Simulation summary

LaCoZr2N4 (Cmcm)
functional: HSE06
computed E_gap: 0.00 eV